Calculated properties

gaseous GaCl2(NHtBu)⁻, doublet, anion of: (tert-butylamido)dichlorogallium | ωB97X-D3(BJ) | shortest Ga–Cl bond length (central atom to ligand): 2.277 Å | longest centre–ligand distance r_max(Ga–Cl): 2.303 Å | r(Ga-N): 1.897 Å | ∠Cl–Ga–Cl: 107 deg | smallest ∠(Cl–Ga–N): 102 deg | largest ∠Cl–Ga–N: 112 deg
gaseous GaCl2(AsH3)⁻, singlet, anion of: (arsine)dichlorogallium | ωB97X-D3(BJ) | shortest Ga–Cl bond length (central atom to ligand): 2.379 Å | longest centre–ligand distance r_max(Ga–Cl): 2.402 Å | r(Ga-As): 3.296 Å | smallest ∠(As–Ga–Cl): 69 deg | largest ∠As–Ga–Cl: 78 deg | ∠Cl–Ga–Cl: 97 deg
gaseous [GaCl2Br]2 | PBE0-D3(BJ) | shortest center-to-ligand Ga-Cl distance: 2.112 Å | longest Ga–Cl distance from central atom to ligand: 2.320 Å | Ga-L bond length (L bound through Br): 2.249 Å | IAO partial charge of the central Ga atom: 0.68 e | Bader charge of the central Ga atom: 1.58 e | interatomic distance between the two central atoms: 3.260 Å
gaseous GaCl3(thf)⁺, doublet, cation of: trichloro(tetrahydrofuran)gallium | ωB97X-D3(BJ) | shortest Ga–Cl bond length (central atom to ligand): 2.080 Å | longest centre–ligand distance r_max(Ga–Cl): 2.222 Å | r(Ga-O): 1.892 Å | minimum bond angle θ(Cl–Ga–Cl): 73 deg | maximum Cl-Ga-Cl angle: 127 deg | smallest ∠(Cl–Ga–O): 106 deg
gaseous GaCl3(CO)⁺, doublet, cation of: carbonyltrichlorogallium | ωB97X-D3(BJ) | shortest Ga–Cl bond length (central atom to ligand): 2.065 Å | longest centre–ligand distance r_max(Ga–Cl): 2.199 Å | r(Ga-C): 2.195 Å | smallest ∠(C–Ga–Cl): 101 deg | largest ∠C–Ga–Cl: 106 deg | minimum bond angle θ(Cl–Ga–Cl): 75 deg